Calculated properties

formula; symmetry; method; calculated smallest direct gap [eV]
ZrTiCo2As2; P-4m2; HSE03; 1.591